{"formula": "gas-phase reaction CH3CH(CH3)NCHCH3 → CH3CHNCHCH3 + CH3", "xc": "rev-vdW-DF2//PBE0-D3(BJ)", "remark": "not checked against measurements", "reaction enthalpy at 298 K [kJ/mol]": 301.6}
{"formula": "gas-phase reaction EtCpH → cyclo[C(CHCH3)CHCHCHCH] + H2", "case": "EtCpH: 1-ethylcyclopentadiene", "xc": "ωB97M(2)//PBE0-D3(BJ)", "remark": "not checked against measurements", "reaction enthalpy at 298 K [kJ/mol]": 108.7}
{"formula": "gas-phase reaction GeCl3(OEt) → GeHCl3 + MeCHO", "xc": "r²SCAN-D4//PBE0-D3(BJ)", "remark": "not checked against measurements", "reaction enthalpy at 298 K [kJ/mol]": 102.5}
{"formula": "gas-phase reaction W(OEt)6 → W(OH)(OEt)5 + C2H4", "xc": "ωB97M(2)//PBE0-D3(BJ)", "remark": "not checked against measurements", "reaction enthalpy at 298 K [kJ/mol]": 71.8}
{"formula": "the gas-phase protolysis SiHCl3 + (CH3)2NNH2 → SiCl3NHN(CH3)2 + H2", "xc": "CCSD(T)//ωB97X-D3(BJ)", "enthalpy of reaction at 298 K [kJ/mol]": -67.9}
{"formula": "the gas-phase reaction In(iPr-amd) + H2O → In(OH) + HiPr-amd", "case": "iPr-amd: N,N'-diisopropylacetamidinato", "xc": "ωB97M(2)//PBE0-D3(BJ)", "remark": "not checked against measurements", "reaction enthalpy at 298 K [kJ/mol]": 19.1}
{"formula": "the gas-phase reaction SiCl3CH2CHCH2 → SiCl3CHCHCH2 + H", "xc": "r²SCAN+rVV10//PBE0-D3(BJ)", "remark": "not checked against measurements", "reaction enthalpy at 298 K [kJ/mol]": 332.3}
{"formula": "gas-phase reaction GeCl3(StBu) → GeCl3(SH) + Me2C=CH2", "xc": "r²SCAN-D4//PBE0-D3(BJ)", "remark": "not checked against measurements", "reaction enthalpy at 298 K [kJ/mol]": 83.0}
{"formula": "gas-phase reaction SnMe3(iBu) → SnHMe3 + Me2C=CH2", "xc": "r²SCAN-D4//PBE0-D3(BJ)", "remark": "not checked against measurements", "reaction enthalpy at 298 K [kJ/mol]": 87.1}
{"formula": "gas-phase reaction Fe(acac)2 + H2O → Fe(OH)(acac) + Hacac", "case": "acac: acetylacetonato", "xc": "r²SCAN-D4//PBE0-D3(BJ)", "remark": "not checked against measurements", "reaction enthalpy at 298 K [kJ/mol]": 107.8}
{"formula": "gas-phase reaction Al(CH3)2F → Al(CH2)F + CH4", "xc": "r²SCAN+rVV10//PBE0-D3(BJ)", "remark": "not checked against measurements", "reaction enthalpy at 298 K [kJ/mol]": 297.7}
{"formula": "gas-phase reaction SiMe3(NC4H8) + NH3 → SiMe3(NH2) + pyrrolidine", "case": "NC4H8: pyrrolidino", "xc": "r²SCAN-D4//PBE0-D3(BJ)", "remark": "not checked against measurements", "reaction enthalpy at 298 K [kJ/mol]": 6.8}